rev-vdW-DF2 gives the transition-state structure for N diffusing into the Rh(111) slab (1.8 × 10¹⁴ N atoms/cm², between the preferred subsurface site in the top 2.15 Å and the preferred site 2.15–4.3 Å deep) a vibrational frequency of N in the fixed host (lower of two modes across the path) of 758 cm⁻¹ and a vibrational frequency of N in the fixed host (higher of two modes across the path) of 764 cm⁻¹.
rev-vdW-DF2 gives the transition state for N diffusion into Al/Ni-terminated NiAl(110) (1.4 × 10¹⁴ N atoms/cm², between the preferred subsurface site in the top 2.15 Å and the preferred site 2.15–4.3 Å deep) a vibrational frequency of N in the fixed host (lower of two modes across the path) of 546 cm⁻¹ and a vibrational frequency of N in the fixed host (higher of two modes across the path) of 649 cm⁻¹.
DFT-r2SCAN gives an additional N atom in a-WSi₂ (in one cell, at the most stable site, with nearby atoms Si 1.78, Si 1.80, Si 1.81, W 2.24 Å away) (remark: a learned potential made the glass) a vibrational frequency of N in the fixed host (lowest of three modes) of 447 cm⁻¹, a vibrational frequency of N in the fixed host (middle of three modes) of 620 cm⁻¹ and a vibrational frequency of N in the fixed host (highest of three modes) of 697 cm⁻¹.
rev-vdW-DF2 predicts that the transition state for diffusion of N into the ferromagnetic Co(0001) surface (between the most stable adsorbed and absorbed (≤ 2.15 Å deep) states of N, at 2.1 atoms/nm²) has a vibrational frequency of N in the fixed host (lower of two modes across the path) of 729 cm⁻¹ and a vibrational frequency of N in the fixed host (higher of two modes across the path) of 731 cm⁻¹.